DFT results

crystal  symmetry  case  method  remark  result
PdCuSn<sub>2</sub>  #164  neutral point defect Sn<sub>Cu</sub>, 36-atom supercell, referenced to the pure elements  MACE-MPA-0 (machine-learned potential)  -  formation energy 0.7 eV
TiPd<sub>2</sub>Zn<sub>3</sub>  #99  neutral point defect Zn<sub>Pd</sub> (next to 4 Pd, 4 Ti and 6 Zn), 24 atoms/cell  DFT-PBEsol  -  density of states within about 0.4 eV of the Fermi level 0.564 states/eV per atom; spin polarisation near the Fermi level 2.10 %; net spin moment of the cell 1.573 μB; largest spin moment on one atom 0.303 μB
Sr<sub>2</sub>Zn<sub>4</sub>Ga<sub>3</sub>Ge  #21  neutral point defect Ga<sub>Zn</sub> (site 3 of 3), 30-atom supercell, referenced to the pure elements  DFT-HSE06  doubtful: it includes the strain energy of another functional's geometry  formation energy -0.2 eV
Li<sub>2</sub>AgMnCl<sub>6</sub>  #1  -  DFT-PBEsol  doubtful  calculated widest gap near the Fermi level 0.503 eV
Cs<sub>2</sub>LiCdF<sub>6</sub>  #225  -  WC  -  calculated band gap 0.0 eV
SbP<sub>5</sub>  #11  -  SevenNet-l3i5 (machine-learned potential)  -  shear modulus (Hill average) 17.37 GPa; Young's modulus (Hill average) 45.59 GPa; Poisson's ratio (Hill average) 0.313; longitudinal speed of sound in a polycrystal 4.293 km/s; transverse speed of sound in a polycrystal 2.242 km/s; elastic Debye temperature 265.9 K
Sn<sub>2</sub>GeSi<sub>3</sub>N<sub>8</sub>  #12  point defect Al<sub>Si</sub> (6-fold site), 1 out of 6  PBEsol+D3  doubtful: the moment doesn't fit the electron count, so bands are partly filled on this k-mesh  net spin moment of the cell 0.505 μB; largest spin moment on one atom 0.088 μB
zinc telluride  #181  point defect W<sub>Zn</sub>, 1 out of 12  DFT (LDA)  doubtful: the moment doesn't fit the electron count, so bands are partly filled on this k-mesh  calculated gap between filled and empty levels 0.000 eV
Pt2Ni5  C2/m  -  DFT-PBEsol  -  bulk modulus 242 GPa
(100)-oriented Cu<sub>8</sub>GaAl<sub>2</sub> surface  #2  film thickness 10.6 Å  DFT-PBEsol  -  density of states within about 0.2 eV of the Fermi level 0.336 states/eV per atom
(11-20)-oriented TiCuAl surface  #187  film thickness 6.3 Å  DFT-HSE06  -  density of states within about 0.2 eV of the Fermi level 0.523 states/eV per atom
(001)-oriented Ca<sub>2</sub>CdO<sub>3</sub> surface  #71  film thickness 10.0 Å  DFT-PBEsol  -  surface energy 1.5 J/m2
MgPbSSe  P2/m  -  DFT-HSE06  -  calculated band gap 1.2 eV
Ac2CoSnO6  C2/m  neutral O vacancy (5-fold site), 30-atom cell  r2SCAN+rVV10  not the ground state  net spin moment of the cell 9 μB; largest spin moment on one atom 2.598 μB
Cr<sub>2</sub>CuAgSbS<sub>6</sub>  #5  -  DFT-PBEsol  -  calculated band gap 0.3 eV
ordered Zr<sub>0.5</sub>Ti<sub>0.5</sub>N  #164  neutral point defect Ti<sub>Zr</sub> (site 2 of 2), 48 atoms/cell  DFT-r2SCAN  -  mean outward shift of the defect site's first shell of neighbours -0.060 Å; largest shift of a host atom 0.062 Å